DFT results

| Crystal | Space group | System | Theory | Remark | Result |
|---|---|---|---|---|---|
| MgFeGe2O6 | C2/c | temperature: 300, mass of: Fe, mass: 180.0 | Boltzmann equation in r2SCAN+U, with Fe's mass set to 180 | without scattering by spins | mean lattice thermal conductivity at 300 K by the Boltzmann equation in r2SCAN+U, with one element's mass changed 6.89 W/(m K); lattice thermal conductivity in its best direction at 300 K by the Boltzmann equation in r2SCAN+U, with one element's mass changed 8.97 W/(m K); lattice thermal conductivity in its worst direction at 300 K by the Boltzmann equation in r2SCAN+U, with one element's mass changed 5.54 W/(m K); ratio of the best direction's lattice thermal conductivity to the worst's at 300 K by the Boltzmann equation in r2SCAN+U, with one element's mass changed 1.62; mean lattice thermal conductivity with one isotope of each element at 300 K by the Boltzmann equation in r2SCAN+U, with one element's mass changed 6.98 W/(m K); lattice thermal conductivity along a at 300 K by the Boltzmann equation in r2SCAN+U, with one element's mass changed 5.93 W/(m K) |
| FeCu₃Na₄O₈ | R3̄m, no. 166 | temperature: 300, mass of: Fe, mass: 12.0 | Boltzmann equation in r2SCAN+U, with Fe's mass set to 12 | without scattering by spins | mean lattice thermal conductivity at 300 K by the Boltzmann equation in r2SCAN+U, with one element's mass changed 12.70 W/(m K); lattice thermal conductivity in its best direction at 300 K by the Boltzmann equation in r2SCAN+U, with one element's mass changed 14.52 W/(m K); lattice thermal conductivity in its worst direction at 300 K by the Boltzmann equation in r2SCAN+U, with one element's mass changed 9.06 W/(m K); ratio of the best direction's lattice thermal conductivity to the worst's at 300 K by the Boltzmann equation in r2SCAN+U, with one element's mass changed 1.60; mean lattice thermal conductivity with one isotope of each element at 300 K by the Boltzmann equation in r2SCAN+U, with one element's mass changed 12.80 W/(m K); lattice thermal conductivity along a at 300 K by the Boltzmann equation in r2SCAN+U, with one element's mass changed 14.52 W/(m K) |
| NiBaTeO₆ | P312, no. 149 | temperature: 300, mass of: Ba, mass: 40.0 | Boltzmann equation in r2SCAN+U, with Ba's mass set to 40 | - | mean lattice thermal conductivity at 300 K by the Boltzmann equation in r2SCAN+U, with one element's mass changed 11.36 W/(m K); lattice thermal conductivity in its best direction at 300 K by the Boltzmann equation in r2SCAN+U, with one element's mass changed 14.30 W/(m K); lattice thermal conductivity in its worst direction at 300 K by the Boltzmann equation in r2SCAN+U, with one element's mass changed 5.48 W/(m K); ratio of the best direction's lattice thermal conductivity to the worst's at 300 K by the Boltzmann equation in r2SCAN+U, with one element's mass changed 2.61; mean lattice thermal conductivity with one isotope of each element at 300 K by the Boltzmann equation in r2SCAN+U, with one element's mass changed 11.53 W/(m K); mean width of the phonons, as a share of their frequency, at 300 K by the Boltzmann equation in r2SCAN+U, with one element's mass changed 0.82 % |
| Ba₂CuAs₂O₈ | C2/m, no. 12 | temperature: 300, mass of: Ba, mass: 87.6 | Boltzmann equation in r2SCAN+U, with Ba's mass set to 87.6 | without scattering by spins | mean lattice thermal conductivity at 300 K by the Boltzmann equation in r2SCAN+U, with one element's mass changed 2.37 W/(m K); lattice thermal conductivity in its best direction at 300 K by the Boltzmann equation in r2SCAN+U, with one element's mass changed 2.75 W/(m K); lattice thermal conductivity in its worst direction at 300 K by the Boltzmann equation in r2SCAN+U, with one element's mass changed 2.03 W/(m K); ratio of the best direction's lattice thermal conductivity to the worst's at 300 K by the Boltzmann equation in r2SCAN+U, with one element's mass changed 1.35; mean lattice thermal conductivity with one isotope of each element at 300 K by the Boltzmann equation in r2SCAN+U, with one element's mass changed 2.37 W/(m K); lattice thermal conductivity along a at 300 K by the Boltzmann equation in r2SCAN+U, with one element's mass changed 2.23 W/(m K) |
| SrFePO₄F₂ | P2₁/c, no. 14 | temperature: 300, mass of: Sr, mass: 137.3 | Boltzmann equation in r2SCAN+U, with Sr's mass set to 137.3 | without scattering by spins | mean lattice thermal conductivity at 300 K by the Boltzmann equation in r2SCAN+U, with one element's mass changed 1.14 W/(m K); lattice thermal conductivity in its best direction at 300 K by the Boltzmann equation in r2SCAN+U, with one element's mass changed 1.60 W/(m K); lattice thermal conductivity in its worst direction at 300 K by the Boltzmann equation in r2SCAN+U, with one element's mass changed 0.73 W/(m K); ratio of the best direction's lattice thermal conductivity to the worst's at 300 K by the Boltzmann equation in r2SCAN+U, with one element's mass changed 2.20; mean lattice thermal conductivity with one isotope of each element at 300 K by the Boltzmann equation in r2SCAN+U, with one element's mass changed 1.15 W/(m K); lattice thermal conductivity along a at 300 K by the Boltzmann equation in r2SCAN+U, with one element's mass changed 1.42 W/(m K) |
| VGa₂O₄ | P4₁22, no. 91 | temperature: 300, grain: 50, mass of: Ga, mass: 27.0 | Boltzmann equation in r2SCAN+U, with Ga's mass set to 27 | without scattering by spins | mean lattice thermal conductivity at 300 K by the Boltzmann equation in r2SCAN+U, with one element's mass changed 31.91 W/(m K); lattice thermal conductivity in its best direction at 300 K by the Boltzmann equation in r2SCAN+U, with one element's mass changed 32.27 W/(m K); lattice thermal conductivity in its worst direction at 300 K by the Boltzmann equation in r2SCAN+U, with one element's mass changed 31.74 W/(m K); ratio of the best direction's lattice thermal conductivity to the worst's at 300 K by the Boltzmann equation in r2SCAN+U, with one element's mass changed 1.02; mean lattice thermal conductivity with one isotope of each element at 300 K by the Boltzmann equation in r2SCAN+U, with one element's mass changed 32.03 W/(m K); lattice thermal conductivity along a at 300 K by the Boltzmann equation in r2SCAN+U, with one element's mass changed 31.74 W/(m K) |
| huanzalaite (magnesium tungstate) | - | temperature: 300, mass of: Mg, mass: 65.4 | Boltzmann equation in r2SCAN+U, with Mg's mass set to 65.4 | - | mean lattice thermal conductivity at 300 K by the Boltzmann equation in r2SCAN+U, with one element's mass changed 7.30 W/(m K); lattice thermal conductivity in its best direction at 300 K by the Boltzmann equation in r2SCAN+U, with one element's mass changed 10.04 W/(m K); lattice thermal conductivity in its worst direction at 300 K by the Boltzmann equation in r2SCAN+U, with one element's mass changed 5.11 W/(m K); ratio of the best direction's lattice thermal conductivity to the worst's at 300 K by the Boltzmann equation in r2SCAN+U, with one element's mass changed 1.97; mean lattice thermal conductivity with one isotope of each element at 300 K by the Boltzmann equation in r2SCAN+U, with one element's mass changed 7.38 W/(m K); mean width of the phonons, as a share of their frequency, at 300 K by the Boltzmann equation in r2SCAN+U, with one element's mass changed 1.60 % |
| Sn₃Mg₂O₈ | P6₃mc, no. 186 | temperature: 300, mass of: Mg, mass: 65.4 | Boltzmann equation in r2SCAN+U, with Mg's mass set to 65.4 | - | mean lattice thermal conductivity at 300 K by the Boltzmann equation in r2SCAN+U, with one element's mass changed 8.74 W/(m K); lattice thermal conductivity in its best direction at 300 K by the Boltzmann equation in r2SCAN+U, with one element's mass changed 10.21 W/(m K); lattice thermal conductivity in its worst direction at 300 K by the Boltzmann equation in r2SCAN+U, with one element's mass changed 5.81 W/(m K); ratio of the best direction's lattice thermal conductivity to the worst's at 300 K by the Boltzmann equation in r2SCAN+U, with one element's mass changed 1.76; mean lattice thermal conductivity with one isotope of each element at 300 K by the Boltzmann equation in r2SCAN+U, with one element's mass changed 8.94 W/(m K); mean width of the phonons, as a share of their frequency, at 300 K by the Boltzmann equation in r2SCAN+U, with one element's mass changed 1.34 % |
| 2H-silver ferrite | - | temperature: 300, mass of: Ag, mass: 300.0 | Boltzmann equation in r2SCAN+U, with Ag's mass set to 300 | without scattering by spins | mean lattice thermal conductivity at 300 K by the Boltzmann equation in r2SCAN+U, with one element's mass changed 19.14 W/(m K); lattice thermal conductivity in its best direction at 300 K by the Boltzmann equation in r2SCAN+U, with one element's mass changed 21.75 W/(m K); lattice thermal conductivity in its worst direction at 300 K by the Boltzmann equation in r2SCAN+U, with one element's mass changed 17.83 W/(m K); ratio of the best direction's lattice thermal conductivity to the worst's at 300 K by the Boltzmann equation in r2SCAN+U, with one element's mass changed 1.22; mean lattice thermal conductivity with one isotope of each element at 300 K by the Boltzmann equation in r2SCAN+U, with one element's mass changed 19.46 W/(m K); lattice thermal conductivity along a at 300 K by the Boltzmann equation in r2SCAN+U, with one element's mass changed 17.83 W/(m K) |
| MnCa₅O₆ | C2/m, no. 12 | temperature: 300, grain: 20, mass of: Mn, mass: 20.0 | Boltzmann equation in r2SCAN+U, with Mn's mass set to 20 | without scattering by spins | mean lattice thermal conductivity at 300 K by the Boltzmann equation in r2SCAN+U, with one element's mass changed 7.47 W/(m K); lattice thermal conductivity in its best direction at 300 K by the Boltzmann equation in r2SCAN+U, with one element's mass changed 8.86 W/(m K); lattice thermal conductivity in its worst direction at 300 K by the Boltzmann equation in r2SCAN+U, with one element's mass changed 6.39 W/(m K); ratio of the best direction's lattice thermal conductivity to the worst's at 300 K by the Boltzmann equation in r2SCAN+U, with one element's mass changed 1.39; mean lattice thermal conductivity with one isotope of each element at 300 K by the Boltzmann equation in r2SCAN+U, with one element's mass changed 7.52 W/(m K); lattice thermal conductivity along a at 300 K by the Boltzmann equation in r2SCAN+U, with one element's mass changed 6.56 W/(m K) |
| V₂Ti₂O₇ | P1̄, no. 2 | temperature: 300, mass of: V, mass: 99.4 | Boltzmann equation in r2SCAN+U, with V's mass set to 99.4 | without scattering by spins | mean lattice thermal conductivity at 300 K by the Boltzmann equation in r2SCAN+U, with one element's mass changed 9.31 W/(m K); lattice thermal conductivity in its best direction at 300 K by the Boltzmann equation in r2SCAN+U, with one element's mass changed 10.42 W/(m K); lattice thermal conductivity in its worst direction at 300 K by the Boltzmann equation in r2SCAN+U, with one element's mass changed 8.07 W/(m K); ratio of the best direction's lattice thermal conductivity to the worst's at 300 K by the Boltzmann equation in r2SCAN+U, with one element's mass changed 1.29; mean lattice thermal conductivity with one isotope of each element at 300 K by the Boltzmann equation in r2SCAN+U, with one element's mass changed 9.32 W/(m K); lattice thermal conductivity along a at 300 K by the Boltzmann equation in r2SCAN+U, with one element's mass changed 8.83 W/(m K) |
| Bi2NiO6 | P42/mnm | temperature: 300, mass of: O, mass: 64.0 | Boltzmann equation in r2SCAN+U, with O's mass set to 64 | without scattering by spins | mean lattice thermal conductivity at 300 K by the Boltzmann equation in r2SCAN+U, with one element's mass changed 6.45 W/(m K); lattice thermal conductivity in its best direction at 300 K by the Boltzmann equation in r2SCAN+U, with one element's mass changed 7.55 W/(m K); lattice thermal conductivity in its worst direction at 300 K by the Boltzmann equation in r2SCAN+U, with one element's mass changed 5.89 W/(m K); ratio of the best direction's lattice thermal conductivity to the worst's at 300 K by the Boltzmann equation in r2SCAN+U, with one element's mass changed 1.28; mean lattice thermal conductivity with one isotope of each element at 300 K by the Boltzmann equation in r2SCAN+U, with one element's mass changed 6.47 W/(m K); lattice thermal conductivity along a at 300 K by the Boltzmann equation in r2SCAN+U, with one element's mass changed 5.89 W/(m K) |
| CuCrO2 | R-3m | temperature: 300, grain: 20, mass of: O, mass: 27.0 | Boltzmann equation in r2SCAN+U, with O's mass set to 27 | without scattering by spins | mean lattice thermal conductivity at 300 K by the Boltzmann equation in r2SCAN+U, with one element's mass changed 54.83 W/(m K); lattice thermal conductivity in its best direction at 300 K by the Boltzmann equation in r2SCAN+U, with one element's mass changed 58.41 W/(m K); lattice thermal conductivity in its worst direction at 300 K by the Boltzmann equation in r2SCAN+U, with one element's mass changed 53.03 W/(m K); ratio of the best direction's lattice thermal conductivity to the worst's at 300 K by the Boltzmann equation in r2SCAN+U, with one element's mass changed 1.10; mean lattice thermal conductivity with one isotope of each element at 300 K by the Boltzmann equation in r2SCAN+U, with one element's mass changed 56.23 W/(m K); lattice thermal conductivity along a at 300 K by the Boltzmann equation in r2SCAN+U, with one element's mass changed 53.03 W/(m K) |